Crystal & Symmetry & Case & Functional & Remark & Effective mass of electrons [m₀] & observed \\
\hline
YCuSe2 & C2/m & - & LDA & doubtful & 0.94 & - \\
C12H9NOS2 & P21/c & - & rVV10 & doubtful: the cell isn't fully relaxed & 3.48 & - \\
MgCdZnHgTe$_4$ & Pmm2 & - & r2SCAN & - & 0.10 & - \\
BiInTe3 & R3m & - & r²SCAN+D4 & - & 0.20 & - \\
ZnPb$_4$S$_3$Se$_2$ & I4/mmm & - & PBEsol & - & 0.33 & - \\
hcp argon & - & - & SCAN & - & 0.61 & Ar (solid, Fm-3m): electron mass = 0.45 m_e (from Wannier series of methyl iodide impurity, impurity absorption spectra) \\
Cs$_2$CaCd$_2$S$_4$ & C2/m & - & r2SCAN & - & 0.31 & - \\
BaAgPSe4 & I-4 & on the lattice of BaAgPS4 & r2SCAN & doubtful: it relaxed to a cell whose proportions differ from the given one's by over 8% & 1.76 & - \\
CaPdO$_3$ & P6$_3$mc & same cell size and shape as CaNiO$_3$ & HLE17 & - & 1.80 & - \\
La$_2$ScAlO$_6$ & C2/m & - & SCAN & - & 0.87 & - \\
H$_3$PO$_4$ (phosphoric acid) & Cm & - & LDA & - & 0.49 & - \\
KMnCl$_3$ (potassium manganese chloride) & Pm-3m & - & SCAN & doubtful & 0.86 & - \\
AlB4P5 & Imm2 & - & r2SCAN & doubtful & 0.31 & - \\
Ca2BiScS5 & Cmc21 & at 6 GPa & PBEsol & doubtful & 0.71 & - \\
MgZnSe2 & I-42d & - & MS1 & - & 0.18 & - \\
beta-acetonitrile (MeCN) & Cmc2$_1$ & at p = 3 GPa & r²SCAN+D3(BJ) & - & 0.97 & - \\